{"formula": "CaCu2O2", "sg": "C2/c", "case": "in the unit cell of Cu2PbO2", "xc": "PBE", "remark": "doubtful", "electron band mass [m_0]": 1.55}
{"formula": "ordered Sb2S1.5Te1.5", "case": "free-standing 2D crystal, biaxially strained in plane by +2%", "xc": "PBE", "electron band mass [m_0]": 0.15}
{"formula": "Zn4SSeTe2", "sg": "P3m1", "xc": "MS2", "electron band mass [m_0]": 0.14}
{"formula": "Pb4S2SeTe", "sg": "Pm", "xc": "rev-vdW-DF2", "remark": "doubtful", "electron band mass [m_0]": 0.26}
{"formula": "Al7P2As5", "sg": "R3m", "xc": "PBEsol", "electron band mass [m_0]": 0.31}
{"formula": "AgCuK4P2", "sg": "C2/m", "case": "biaxially strained by +1.5% in the (100) plane, cell otherwise fixed", "xc": "PBEsol", "electron band mass [m_0]": 0.40}
{"formula": "MgO3Zn2", "sg": "Cm", "case": "biaxially strained by +2% in the (001) plane, cell otherwise fixed", "xc": "PBE", "electron band mass [m_0]": 0.21}
{"formula": "ZrGeSi2O8", "sg": "P2/m", "case": "+2% biaxial strain in the (100) plane", "xc": "PBE", "electron band mass [m_0]": 0.61}
{"formula": "Pb2ZrTiO6", "sg": "Amm2", "case": "-1% uniaxial strain along [010]", "xc": "PBE", "remark": "doubtful", "electron band mass [m_0]": 0.34}
{"formula": "In3Ga2P5", "sg": "R3m", "xc": "PBEsol", "electron band mass [m_0]": 0.07}
{"formula": "Ge6O8Si", "sg": "P63mc", "xc": "PBE", "remark": "doubtful", "electron band mass [m_0]": 0.59}
{"formula": "rock-salt LiCl", "sg": "Fm-3m", "case": "-2% biaxial strain in the (001) plane", "xc": "WC", "electron band mass [m_0]": 0.46}